Computed values

orthorhombic calcium metagermanate perovskite by DFT-HSE06 → theoretical Eg^dir 3.95 eV, theoretical band-gap energy (incl. SOC) 3.87 eV
CsSb2S4 (P-1) by r2SCAN+rVV10 → mass per unit volume 4.25 g/cm3, energy above the convex hull of competing phases -13 meV/atom, E_coh 3.32 eV/atom
hexagonal BaAl2O4 (P63) by r2SCANh → E_form -3.4 eV/atom; vs experiment: BaAl2O4 (hexagonal, P63): formation enthalpy -2324.2 kJ/mol (298 K)
Cu5La2Ge3 (P4mm) by DFT-r2SCAN → E_form -0.5 eV/atom
manganese gallate (MnGa2O4) (Fd-3m) by DFT-r2SCAN → bulk modulus K 186 GPa
Zr5AlSn2 (I4/mcm), (001) surface by DFT-PBEsol → electron work function 3.7 eV
Pb3B2O6 (C2/m) by r2SCAN with independent particles and HSE06's gap, where absorption reaches 1 per μm (remark: by direct transitions alone, 0.15 eV above the indirect gap) → E(α = 1 μm⁻¹) 4.15 eV
Ga3ZnSc4 (R-3m) by DFT-r2SCAN → net magnetic moment μ 0.0 μB/atom
BiMg2N (R-3m) by DFT-r2SCAN → net magnetic moment μ 0.0 μB/atom
Mg2Cd3Se5 (I-4m2) by TASK → theoretical direct–fundamental bandgap difference (TASK) 0.00 eV
ZrTi3N3 (R3m) by DFT-r2SCAN → E_form -1.7 eV/atom
Co2SbTe2 (P6_3/mmc) by r2SCAN+rVV10 → unscreened plasma frequency along a 4.55 eV, plasma frequency along the b axis 4.55 eV, plasma frequency ωp along c 2.35 eV, maximum plasma frequency over all directions 4.55 eV
MnNb (Pm-3m) by DFT-r2SCAN → mass per unit volume 8.64 g/cm3, energy above the convex hull of competing phases 49 meV/atom, E_coh 4.81 eV/atom, N(EF) 0.30 per eV per atom
Hf2YB6 (P6/mmm) by r2SCAN, from the optical spectrum → free-carrier plasma frequency ωp 5.31 eV
ordered Hg0.75Cd0.25Te (110) surface (P-43m) by r2SCAN+rVV10 → γ_surf 0.3 J/m2
Ga2AgNaO4 (10-1) surface (P2_1) by DFT-r2SCAN → electron work function 4.2 eV
Y2AsTe (R-3m) by DFT-r2SCAN → net magnetic moment μ 0.0 μB/atom
Sc2MgSi2 (P4/mbm) by DFT-r2SCAN → E_form -0.7 eV/atom
InCa3Li (Cmcm) by DFT-r2SCAN → principal plasma energy ratio ħω_p,mid/ħω_p,max 0.92, solar absorptance αs (flat surface) 39 %, visible light transmittance of a film 200 nm thick 0.00 %, Q_LSP (−ε′/ε″) at 555 nm 0.72, reflectance at 555 nm 52 %, reflectance difference between polarizations at 555 nm 6 points
LiNiTiO4 (C2/c) by r2SCAN+U (remark: without scattering by spins) → r2SCAN+U phonon thermal conductivity in the a direction at 300 K from Boltzmann transport theory 9.83 W m⁻¹ K⁻¹, lattice thermal conductivity along the b axis at 300 K (BTE, r2SCAN+U) 6.62 W m⁻¹ K⁻¹, r²SCAN+U Boltzmann transport lattice thermal conductivity κ_lat along [001] at 300 K 11.16 W m⁻¹ K⁻¹, maximum directional κL at 300 K from the r2SCAN+U phonon Boltzmann transport equation 11.36 W m⁻¹ K⁻¹, directionally averaged isotopically pure lattice thermal conductivity κ_lat at 300 K from the Boltzmann transport equation with r²SCAN+U 8.26 W m⁻¹ K⁻¹
LiCa2Nb3O10 (P21/c) by DFT-HSE06 → mass per unit volume 4.23 g/cm3, energy above the convex hull of competing phases 26 meV/atom
SnAlCuSe4 (I-4) by r2SCAN+rVV10 → phononic thermal conductivity κph parallel to the crystallographic a axis at 300 K from the BTE at the r2SCAN level 4.62 W m⁻¹ K⁻¹, lattice thermal cond. κ_latt ∥ b (T = 300 K, r2SCAN, Boltzmann eq.) 4.62 W m⁻¹ K⁻¹, lattice thermal conductivity κL in the c direction at 300 K from the phonon BTE with the r2SCAN functional 5.97 W m⁻¹ K⁻¹, phonon MFP at 50% of cumulative κL at 300 K from the Boltzmann transport equation with r2SCAN 95.6 nm, average LTC at 300 K excluding isotope scattering, from r2SCAN Boltzmann transport calculations 5.16 W m⁻¹ K⁻¹, τ_4ph⁻¹/τ_tot⁻¹ for heat-carrying modes (r2SCAN-BTE, T = 300 K) 10.2 %
C16 NiZr2 (I4/mcm), spin-orbit: if heavy by linear response in r2SCAN → electron-phonon coupling constant λ 0.79
NaZnP (P4/nmm) by PBEsol, with HSE06's band energies → acoustic-phonon resistivity share ρac/ρ for electrons (nearest 5%) 10 %, momentum relaxation time τm of electrons 24 fs, μe (best axis, full e–ph matrix elements) 210 cm² V⁻¹ s⁻¹, magnitude of the Seebeck coefficient at an electron concentration of 10¹⁸ cm⁻³ in that model 350 μV K⁻¹, electron density-of-states effective mass (HSE06) 0.46 m_0, in-plane (basal) mobility of electrons in a uniaxial crystal 210 cm² V⁻¹ s⁻¹